DFT results

compound; system; method; remark; result
reactant complex of the gas-phase reaction Hf(MeCp)2(CH3)2 + Si(OH)(CH3)(OSiH3)2 → Hf(OSi(CH3)(OSiH3)2)(MeCp)2(CH3) + CH4; "singlet; second reactant: a molecular model of a silanol beside a methyl; surface modeled: a low-k organosilicate"; PBE0-D3(BJ)//ωB97X-D3(BJ); not checked against measurements; enthalpy at 298 K relative to the separated reactants -29.1 kJ/mol
Si(100)-2×1 fully terminated by H–Si–Si–H dimers; reaction Si-H* + SiH2(NEt2)2 → Si-NEt2* + SiH3(NEt2) (ligand's swap with surface hydrogen), periodic cell with a 1.18 nm² cross section; transition-state theory on HSE06-D3(BJ)//r2SCAN+rVV10 with a ωB97M-V cluster correction; "not checked against measurements; a higher saddle may lie on the way; a lower path may exist; crowded by its periodic images"; "log10 of the rate constant of crossing the barrier in s⁻¹ (from the adsorbed state, 100 °C) -4.7; log10 of the rate constant of crossing the barrier in s⁻¹ (from the adsorbed state, 200 °C) -1.2; log10 of the rate constant of crossing the barrier in s⁻¹ (from the adsorbed state, 300 °C) 1.1; log10 of the rate constant of crossing the barrier in s⁻¹ (from the adsorbed state, 400 °C) 2.7"
4H-carborundum; Ti–Ge complex (Ti(Si)–Ge(Si)), 4H polytype, charge 0, on the Si site with 4 C at 1.89 to 1.90 Å and the Si site with 4 C at 1.88 to 1.89 Å, atom: Ti with 4 C at 2.00 to 2.01 Å, part of the defect; r2SCAN; -; Bader charge of Ti (ground state) 1.79 e
amorphous In-Zn oxide (In:Zn = 1:5); "Zn atom (bonded to 4 O; 3.78 Å from the defect) at an O vacancy holding one H (charge -1; as H on metal; the missing O was bonded to 1 In and 3 Zn; nearest metals Zn at 1.6 Å, Zn at 1.9 Å, In at 2.1 Å, Zn at 2.5 Å and Zn at 3.1 Å)"; r2SCAN; "such values missed their lab check; a learned potential made the glass; it may ionize in a larger cell; metals trap two of the electrons, and in HSE06 such forms are almost never as stable as charge +1"; "quadrupole coupling C_Q of ⁶⁷Zn 16.4 MHz; field-gradient asymmetry η 0.77"
H/Ge(001)-(2×1); reaction H* + H* → H2(g) (recombinative desorption) at neighbouring atoms of two dimers in one row (Ge-H and Sn-H), 2.56 nm² slab cell; transition-state theory on HSE06-D3(BJ)//r2SCAN+rVV10; r2SCAN+rVV10 missed its lab check on barriers; "log10 of the rate constant of crossing the barrier in s⁻¹ (300 °C) 0.9; log10 of the rate constant of crossing the barrier in s⁻¹ (400 °C) 2.7; log10 of the rate constant of crossing the barrier in s⁻¹ (500 °C) 4.1"
porous low-k organosilicate glass (SiCOH) with two methyl groups per three Si atoms (simulated as Si₂₇C₁₈O₄₅H₅₄); reaction Si-O + CH3OH → Si-OCH3 + H-O of one molecule with one Si-O bond, representative scissile bond of 1.62 Å, attacked Si center bearing 3 O and 1 C, departing O 2-fold coordinated by Si with a bond angle of 139°; rev-vdW-DF2 on r2SCAN+rVV10 geometries; "not checked against measurements; the glass is a bond-switching model"; energy of the molecule beside the bond before it reacts (relative to the free gas and the empty glass) -0.39 eV
a-In-Zn-O (cation ratio In:Zn = 1:2); "Zn atom (bonded to 4 O; 2.33 Å from the defect) at interstitial H (charge -1; as a hydroxyl; nearest metals Zn at 2.3 Å, In at 2.4 Å, Zn at 2.5 Å, Zn at 2.6 Å and In at 3.1 Å)"; r2SCAN; "such values missed their lab check; a learned potential made the glass; it may ionize in a larger cell; metals trap two of the electrons, and in HSE06 such forms are almost never as stable as charge +1; includes a lasting rearrangement of the glass"; "quadrupole coupling C_Q of ⁶⁷Zn -11.6 MHz; field-gradient asymmetry η 0.79"
a-In-Ga-O (cation ratio In:Ga = 1:2); "O atom (bonded to 1 In and 2 Ga; 3.83 Å from the defect) at an O vacancy (charge +2; the missing O was bonded to 1 In and 2 Ga; nearest metals Ga at 1.7 Å, Ga at 2.0 Å, In at 2.5 Å, Ga at 3.0 Å and Ga at 3.0 Å)"; r2SCAN; "such values missed their lab check; a learned potential made the glass"; "quadrupole coupling C_Q of ¹⁷O 4.90 MHz; field-gradient asymmetry η 0.60"